| formula | space group | case | theory | average nearest-neighbor outward relaxation at the defect site [Å] | maximum atomic displacement in the host lattice [Å] |
|---|---|---|---|---|---|
| SnSi$_{5}$C$_{6}$ | No. 156 | neutral Si vacancy (site 1 of 5), supercell of 48 atoms | GGA-PBEsol | 0.244 | 0.373 |
| SrMg$_{2}$CS | No. 156 | neutral S vacancy, supercell of 30 atoms | GGA-PBEsol | -0.058 | 0.178 |
| AlInO3 | R32 | neutral In vacancy, 40-atom cell | GGA-PBEsol | 0.132 | 0.467 |
| Si$_{6}$Ge$_{5}$Sn | No. 156 | neutral Ge vacancy (site 4 of 5), supercell of 36 atoms | GGA-PBEsol | -0.599 | 2.313 |
| MgSiO$_{3}$ perovskite | - | neutral Si vacancy, supercell of 40 atoms | GGA-PBEsol | 0.161 | 0.285 |
| In2GaAlO6 | P-6m2 | neutral In vacancy, 30-atom cell | GGA-PBEsol | 0.249 | 0.266 |
| Hf2ZrTiO8 | Pm | neutral Hf vacancy (site 1 of 2), 24-atom cell | GGA-PBEsol | 0.158 | 0.393 |
| CoNiSi$_{4}$ | No. 12 | neutral Si antisite on the Co site, supercell of 36 atoms | GGA-PBE | 0.130 | 0.185 |
| CdZn3O4 | P3m1 | neutral Zn-on-Cd antisite, 32-atom cell | DFT-LDA | -0.172 | 0.242 |
| AlSi$_{2}$TaO$_{8}$ | No. 119 | neutral Si vacancy (site 2 of 2), supercell of 24 atoms | DFT-LDA | -0.291 | 1.304 |
| ordered Sn$_{0.25}$Ge$_{0.75}$ | No. 156 | neutral Sn vacancy (next to 1 Ge and 3 Sn), supercell of 36 atoms | GGA-PBEsol | -0.569 | 0.622 |
| TiNbSi4 | Amm2 | neutral Ti-on-Nb antisite, 30-atom cell | GGA-PBE | -0.028 | 0.038 |